Calculated properties

Task: estimate the r²SCAN result for Ar at the Σ17 (530)[001] symmetric tilt grain boundary in bcc Mo (one solute atom per 0.87 nm²) (remark: only its sign was checked against measurements).
Answer: free-surface minus interface segregation energy per solute atom (Rice-Wang, negative = embrittling), with the solute at its as-cleaved surface site -4.93 eV and Δ(2γ_int), solute left at its as-cleaved site -0.91 J/m²

Q: What does r²SCAN give for Ti-for-Ni substitution at the CSL interface of NiAl(110) and 3C-SiC(111) (Si-terminated) (solute coverage 1 atom per 1.16 nm², 10:14 coincidence cell, 10.9° rotation, SiC strained 1.4% and -0.6%) (remark: this method missed its lab check; an idealized interface, with no sites tried inside the SiC; includes a transfer of charge that parted faces wouldn't have)?
A: The ΔW_sep per solute atom (Rice-Wang), solute on the SiC fracture surface, negative for embrittlement is 1.28 eV and the change in ideal work of separation per unit area on solute segregation, solute remaining on the SiC surface is 0.18 J/m².